First-principles data

Within GGA-PBEsol, α-VNaO3 (space group C2/c, no. 15) is found to have a shortest interatomic distance d_min of 1.639 Å.

Within GGA-PBEsol, TaNb2P3 (space group Cc) is found to have a shortest interatomic distance d_min of 2.514 Å.

Mo3W2Nb (space group C2/m, no. 12) was studied in r²SCAN, where its shortest interatomic distance d_min equals 2.711 Å.

Al5Zn2 (space group C2/m, no. 12) was studied in GGA-PBE, where its shortest interatomic distance d_min equals 2.790 Å.

Al6Ga (space group C2/m, no. 12) was studied in GGA-PBEsol, where its shortest interatomic distance d_min equals 2.834 Å.

Within GGA-PBEsol, Ba2LaTaO6 (space group C2/m) is found to have a shortest interatomic distance d_min of 1.996 Å.

GeHfO4 (space group P21/m, no. 11) was studied in GGA-PBEsol, where its shortest interatomic distance d_min equals 1.736 Å.

ordered Rb0.5K0.5LaTe2 (space group C2/m, no. 12) was studied in GGA-PBE, where its shortest interatomic distance d_min equals 3.248 Å.

Within GGA-PBE, FeNi (space group C2/m, no. 12) is found to have a shortest interatomic distance d_min of 2.496 Å.

Within GGA-PBEsol, Fe2GeS2Se (space group Pc, no. 7) is found to have a shortest interatomic distance d_min of 2.129 Å.

FeCoNi (space group P2/m) was studied in GGA-PBE, where its shortest interatomic distance d_min equals 2.479 Å.

Within GGA-PBEsol, NiPtGe2 (space group P21/m, no. 11) is found to have a shortest interatomic distance d_min of 2.327 Å.

Within GGA-PBE, ordered NiGe0.5Si0.5 (space group P21/m, no. 11) is found to have a shortest interatomic distance d_min of 2.287 Å.

Ni2Pd (space group C2/c, no. 15) was studied in GGA-PBEsol, where its shortest interatomic distance d_min equals 2.503 Å.

PdPtTe4 (space group P21/c, no. 14) was studied in GGA-PBEsol, where its shortest interatomic distance d_min equals 2.700 Å.

Within GGA-PBEsol, ordered CuIn0.5Al0.5O2 (space group C2/m, no. 12) is found to have a shortest interatomic distance d_min of 1.837 Å.

In3Ga2AlP6 (space group C2) was studied in GGA-PBEsol, where its shortest interatomic distance d_min equals 2.380 Å.

BiSb3S2Te4 (space group Cm, no. 8) was studied in GGA-PBE, where its shortest interatomic distance d_min equals 2.596 Å.

Within GGA-PBEsol, Ge2BiSbTe5 (space group Cm, no. 8) is found to have a shortest interatomic distance d_min of 2.747 Å.

Within GGA-PBEsol, CoRuSi2 (space group P21, no. 4) is found to have a shortest interatomic distance d_min of 2.303 Å.

NiCoGeSi (space group P21, no. 4) was studied in GGA-PBE, where its shortest interatomic distance d_min equals 2.359 Å.

Ni4MoV (space group C2/m, no. 12) was studied in GGA-PBE, where its shortest interatomic distance d_min equals 2.503 Å.

Within GGA-PBE, ReVSi4 (space group C2/m, no. 12) is found to have a shortest interatomic distance d_min of 2.534 Å.

InScYN3 (space group C2/m, no. 12) was studied in r²SCAN, where its shortest interatomic distance d_min equals 2.249 Å.

Within GGA-PBE, BiNaO2 (space group C2/c, no. 15) is found to have a shortest interatomic distance d_min of 2.140 Å.

Within GGA-PBEsol, InAlSc4N6 (space group C2/m, no. 12) is found to have a shortest interatomic distance d_min of 2.068 Å.

NiPtFe2 (space group C2/m, no. 12) was studied in GGA-PBE, where its shortest interatomic distance d_min equals 2.516 Å.

Within GGA-PBEsol, Ga2S2Se (space group Cc, no. 9) is found to have a shortest interatomic distance d_min of 2.335 Å.

Within GGA-PBEsol, PdNiLi4As4 (space group C2/m, no. 12) is found to have a shortest interatomic distance d_min of 2.374 Å.

Within GGA-PBEsol, ordered In0.5Ga0.25Al0.25As (space group Cm, no. 8) is found to have a shortest interatomic distance d_min of 2.445 Å.

TaP2 (space group C2/m, no. 12) was studied in GGA-PBEsol, where its shortest interatomic distance d_min equals 2.199 Å.

Within GGA-PBEsol, Al3Ni2Co (space group P21/m, no. 11) is found to have a shortest interatomic distance d_min of 2.447 Å.